Simulation summary

formula  theory  remark  result
the reaction MoF6* + SiI3* → MoF5* + SiFI3* on Si-terminated Mo3Si(110)  harmonic transition-state theory on rev-vdW-DF2  this method missed its lab check on barriers; further bonds break past the saddle  log10 of the forward rate constant in site⁻¹ s⁻¹ at 200 °C and unit coverages -2.8; log10 of the forward rate constant in site⁻¹ s⁻¹ at 300 °C and unit coverages -0.3; log10 of the forward rate constant in site⁻¹ s⁻¹ at 400 °C and unit coverages 1.5; log10 k_b (s⁻¹ per site, unit coverages) at 300 °C -9.6
the reaction HF* → F* + H* on Si-terminated TaSi2(10-12)  harmonic transition-state theory on optB88-vdW//rev-vdW-DF2  the same calculation in rev-vdW-DF2 missed its lab check on barriers  decadic logarithm of the forward rate coefficient in s⁻¹ at 200 °C 10.9; decadic logarithm of the forward rate coefficient in s⁻¹ at 300 °C 10.9; decadic logarithm of the forward rate coefficient in s⁻¹ at 400 °C 11.0; log10 k_b (s⁻¹ per site, unit coverages) at 300 °C 0.1; common logarithm of the reaction probability per molecule striking the surface from the gas at 300 °C -0.9
bond scission of adsorbed MoO(OH)Cl₂ that gives MoO₂Cl₂* and H* on molybdenum (321)  harmonic transition-state theory on optB88-vdW//rev-vdW-DF2  the same calculation in rev-vdW-DF2 missed its lab check on barriers  decadic logarithm of the forward rate coefficient in s⁻¹ at 200 °C 5.6; decadic logarithm of the forward rate coefficient in s⁻¹ at 300 °C 6.9; decadic logarithm of the forward rate coefficient in s⁻¹ at 400 °C 7.8; log10 k_b (s⁻¹ per site, unit coverages) at 300 °C -1.3
elementary step Al(CH₃)ClF* → AlClF* + CH₃* on Al-terminated γ-phase TiAl(110)  harmonic transition-state theory on optB88-vdW//rev-vdW-DF2  the same calculation in rev-vdW-DF2 missed its lab check on barriers  decadic logarithm of the forward rate coefficient in s⁻¹ at 200 °C 6.2; decadic logarithm of the forward rate coefficient in s⁻¹ at 300 °C 7.4; decadic logarithm of the forward rate coefficient in s⁻¹ at 400 °C 8.2; log10 k_b (s⁻¹ per site, unit coverages) at 300 °C 10.2; common logarithm of the reaction probability per molecule striking the surface from the gas at 300 °C 0.0